First-principles data

According to r²SCAN, F on O's site next to interstitial H in MgO (Fm-3m) (charge 0) (remark: such values missed their lab check) has an O 1s ΔBE (initial state, defective minus perfect crystal, 3-atom average at 3.0 Å from the defect center) of -0.29 eV and an O 1s ΔBE (initial state, defective minus perfect crystal, 3-atom average at 3.2 Å from the defect center) of -0.19 eV.
According to r2SCAN+rVV10, a 2-atom Ir cluster on Si0.5Ge0.5(100)-(2×1), with one H on each dimer atom (lowest form found, including any reaction with the surface) (remark: it reacts with the surface, and a lower structure may well be missing) has a d<sub>min</sub>(Ir-Ir) in the cluster of 2.99 Å, a nearest-neighbour distance to surface H of 1.61 Å, a cluster net charge from Bader analysis of -2.68 e, a m<sub>s</sub> of the cluster (Hirshfeld, net) of 0.0 μ_B and an adhesion energy relative to the free cluster frozen in its supported geometry (positive = bound) of 10.66 eV.
At the B2GP-PLYP-D3(BJ)//ωB97X-D3(BJ) level, dissociative ionization of gaseous Ru(OH)<sub>3</sub> by electron impact to give Ru(OH)<sub>2</sub> + OH⁺ + 2 e⁻ (remark: not checked against measurements) shows a minimum energy thermochemically required for the reaction at 0 K of 15.97 eV.
According to LAK on r2SCAN geometries, a Ga atom (neighbours O at 1.84, 1.85 and 1.88 Å; H at 1.56 Å; nearest metal Ga at 3.09 Å; 1.56 Å from the defect) at an O vacancy holding one H (charge -1; as H on metal; the missing O was bonded to 1 In, 1 Ga and 1 Zn; nearest metals Ga at 1.7 Å, In at 2.1 Å, Zn at 2.5 Å, Ga at 2.9 Å and Ga at 3.1 Å) in a-In–Ga–Zn–O with cation ratio In:Ga:Zn = 1:2:1 (remark: such values missed their lab check; a learned potential made the glass; it may ionize in a larger cell; metals trap two of the electrons, and in HSE06 such forms are almost never as stable as charge +1) has a NQCC C_Q for Ga-71 of 15.5 MHz and an EFG asymmetry parameter η of 0.62.
According to scalar-relativistic PBE0, an isolated pair of neutral P and Y atoms (lowest electronic state found, spin-unrestricted) (remark: unlike r2SCAN's) has a net unpaired electron count at an internuclear distance of 1.3 Å of 0.00 and a net unpaired electron count at an internuclear distance of 1.4 Å of 0.00.
At the HISS level, a Si dangling bond (backed by three N) near the interface of Si3N4 on the polar faces of GaN (1.0 Å into the amorphous Si3N4 from interface 2, the N face, (000-1), of GaN against Si3N4, total charge 0, reaction: Si-H → bare Si + H on a nearby anion) (remark: one path at one site in one model; the bonds that change differ from those named; not checked against measurements) shows an E<sub>a</sub>,fwd of 2.10 eV, a reverse barrier of 0.78 eV and an E<sub>FS</sub> − E<sub>IS</sub> of 1.32 eV.
According to rev-vdW-DF2, an ordered monolayer of the alkyne C6H10 (R-C≡CH → RCC* + ½ H2, R = butyl) on unmodified ruthenium (0001) (5.29 molecules per nm², 1 per cell) (remark: this kind of calculation missed its lab check; such tilts were far too large) has a chain tilt angle from the surface normal of 17 °.
According to HSE06 ΔSCF on r2SCAN geometries, a Ga atom (with a share of the trapped electrons; neighbours O at 1.86, 1.89 and 1.90 Å; nearest metal In at 2.64 Å; 4.2 Å from the defect) at interstitial H (charge -1; as a hydroxyl; nearest metals Zn at 2.5 Å, Ga at 2.5 Å, In at 2.6 Å, In at 2.7 Å and Zn at 3.0 Å) in amorphous InGaZnO4 of low density (5.24 g/cm³) (remark: not checked against measurements; a learned potential made the glass; metals trap two of the electrons, and in HSE06 such forms are almost never as stable as charge +1; includes a lasting rearrangement of the glass; without the cell's charged background, about 0.2 eV higher per unit of positive charge) has a core-electron binding energy shift ΔCEBE of Ga 2p from the Ga mean in the defect-free film of -0.29 eV.
At the ωB97M-V without VV10//ωB97X-D3(BJ) level, gaseous GaMe(iBu) (name: isobutyl(methyl)gallium) shows a dipole moment μ of 0.62 D.
At the rev-vdW-DF2 level, dissociation of adsorbed WOCl<sub>2</sub> into WOCl* and Cl* on Si-terminated t-WSi<sub>2</sub>(112) (tetragonal) (remark: this method missed its lab check) shows an E<sub>TS</sub> − E<sub>IS</sub>, with the adsorbed reactant as initial state of 0.10 eV.
According to r2SCAN+rVV10 on rescaled rev-vdW-DF2 geometries, Ni-terminated δ-Ni<sub>2</sub>Si(100) with Sb substituted for one Ni atom 0.7 Å below the surface (axes b < a < c, Sb relaxes off the site) (remark: the same calculation in rev-vdW-DF2 missed its lab check on pure metals; reference state: a host atom moved far off its site; reference state: metastable, as a structure with a displaced host atom lies lower) has a segregation energy ΔE<sub>seg</sub> referenced to a like site 3.8 Å beneath the surface (negative values favour this site) of -3.52 eV.
At the ωB97M(2)//PBE0-D3(BJ) level, the gas-phase reaction ZnHEt → ZnH2 + C2H4 (remark: not checked against measurements) shows an enthalpy of reaction at 298 K of 106.3 kJ/mol.
According to r2SCAN with HSE06 band edges, Ti<sub>i</sub> in β-silicon nitride (remark: a lower state may be missing; less sure for a partly filled d or f shell; the host's gap may be too narrow) has a (+2/+1) defect level above the top of the valence band of 2.69 eV, a (+2/+1) defect level below the bottom of the conduction band of 3.08 eV, a (+1/0) defect level above the top of the valence band of 4.94 eV, a (+1/0) defect level below the bottom of the conduction band of 0.82 eV, a (0/-1) defect level above the top of the valence band of 5.32 eV and a (0/-1) defect level below the bottom of the conduction band of 0.45 eV.
At the r2SCAN+rVV10 level, TaF<sub>5</sub> on fluorinated α-Al<sub>2</sub>O<sub>3</sub>(0001) with 15.3 bridging F/nm² (coverage 0.73 per nm², intact) shows a shortest interfacial Ta-F bond, adsorbate Ta to substrate F of 2.80 Å and a largest Ta-F bond length change upon adsorption of 0.026 Å.
According to ωB97X-D3(BJ), gaseous RuCl2(OH)⁺ (triplet, cation of: dichloro(hydroxo)ruthenium) has a Hirshfeld partial charge on ruthenium of 0.76 e, a Hirshfeld partial charge on each chlorine atom of 0.09 e, a q<sub>Hirshfeld</sub>(OH) of 0.06 e, a Hirshfeld atomic spin population of ruthenium of 1.48, a Hirshfeld spin population on each Cl atom of 0.23 and a Hirshfeld ρ<sub>s</sub>(OH ligand) of 0.06.
According to ωB97X-D3(BJ), gaseous In(NH2)3⁺ (doublet, cation of: triamidoindium) has a shortest distance from the central indium atom to a ligand nitrogen atom of 1.957 Å, a longest center-to-ligand In–N distance of 2.301 Å, a minimum N-In-N angle of 99 ° and a largest nitrogen–indium–nitrogen bond angle of 157 °.